{"compound": "C3H12Li2N6O7S", "space_group": "C2/c", "method": "r²SCAN+rVV10", "remark": "without LO-TO splitting", "highest-frequency Γ mode without LO–TO splitting [cm⁻¹]": 3597}